- alpha-quartz GeO2 [P3_121, trigonal], Al_Ge-N_O pair, charge 0, spin 1, about C1 symmetry, nucleus: N with 1 Ge at 1.88 Å and 1 Al at 1.97 Å, part of the defect and with the most spin: hybrid DFT (HSE06) local p-channel spin population (PAW-sphere projection) 1.185 electrons
- θ-Al2O3 [C2/m], Hf on Al's site next to Si on Al's site, charge -1, spin 1/2, on the Al site with 4 O at a mean 1.77 Å and the Al site with 6 O at a mean 1.93 Å, about Cs symmetry, nucleus: O with 2 Al at 1.76 to 1.78 Å and 1 Hf at 2.04 Å, 2.04 Å from the atom with the most spin, mean of 2 alike: hybrid DFT (HSE06) local p-channel spin population (PAW-sphere projection) 0.029 electrons
- monoclinic HfO2, Si_Hf-W_Hf pair, charge 0, spin 1, about C1 symmetry, nucleus: O with 1 W at 2.05 Å and 2 Hf at 2.07 to 2.13 Å, 2.05 Å from the atom with the most spin: hybrid DFT (HSE06) local p-channel spin population (PAW-sphere projection) 0.011 electrons
- β-Ga2O3 [C2/m, monoclinic], F_O-Li_Ga pair, charge +1, spin 1, on the Ga site with 4 O at a mean 1.84 Å and the O site with 3 Ga at a mean 1.91 Å, about Cs symmetry, nucleus: O with 3 Ga at 1.85 to 2.00 Å, 2.48 Å from the atom with the most spin, mean of 2 alike: hybrid DFT (HSE06) local p-channel spin population (PAW-sphere projection) 0.126 electrons